Calculated properties

Crystal	Space group	Method	Remark	Magnetic moment [μB/atom]
hexagonal ThIrSi	P-6m2	DFT-r2SCAN	-	0.0
tetragonal Li<sub>2</sub>RuSi	P4<sub>2</sub>/mmc	DFT-r2SCAN	-	0.0
orthorhombic Ti<sub>3</sub>Tc	Immm	DFT-r2SCAN	-	0.0
Pb2CdO2I2	C2/m	r2SCAN+rVV10	-	0.0
CsHg2	Imma	DFT-r2SCAN	-	0.0
hexagonal LiMnSb	P6<sub>3</sub>mc	r2SCAN+rVV10	-	0.0
DyCu4In	F-43m	DFT-r2SCAN	4f moments left out	0.0
orthorhombic CaI<sub>2</sub>·H<sub>2</sub>O	Imm2	DFT-r2SCAN	-	0.0
NaLi3I4	R-3m	r2SCAN+rVV10	-	0.0
orthorhombic Be<sub>2</sub>ThTe<sub>4</sub>	Cccm	DFT-r2SCAN	-	0.0
cubic perovskite CaSnO3	Pm-3m	DFT-r2SCAN	-	0.0
orthorhombic SrCu	Cmcm	DFT-PBEsol	-	0.0
trigonal CoCu<sub>2</sub>AgAu<sub>7</sub>O<sub>2</sub>	P3m1	r2SCAN+rVV10	-	0.0
orthorhombic Sr<sub>4</sub>InGe<sub>3</sub>	Pmm2	DFT-r2SCAN	-	0.0
tetragonal CaPd<sub>2</sub>Au	P4/mmm	DFT-r2SCAN	-	0.0
tetragonal ZrAu<sub>2</sub>	I4/mmm	DFT-r2SCAN	the magnetic order is undecided	0.0